{"compound": "α-cristobalite SiO2(101) with 4.9 single silanols per nm²", "system": "C atom (in C9H17HfN2O3; bonded to H, 2 C and Hf; one of 5 alike) of the adsorbed product of the step O-Hf(C5H5)(NMe2)2* + O3 → O-Hf(C5H5)(NMe2)(NMeCH2-OOOH)* (earlier: HfCp(NMe2)3 binds at O-H and loses NMe2 as HNMe2), coverage 0.61 per nm²", "method": "r2SCAN ΔSCF on r2SCAN+rVV10 geometries", "remark": "its lab check passed, but had no case like this; the product may have lower forms", "carbon 1s ionisation energy referred to the adsorbate-free surface's vacuum level after calibration against a single measured line [eV]": 290.24}